Simulation summary

- Ir4Sb3AsTe4 (P1): LDA (remark: doubtful: it includes the strain energy of another functional's geometry) energy of mixing from IrAsTe and IrSbTe in the Pca21 structure 17.35 meV/atom
- monoclinic Ir2SbAsTe2 (P21, monoclinic): HSE06 energy of mixing from IrAsTe and IrSbTe in the Pca21 structure 25.09 meV/atom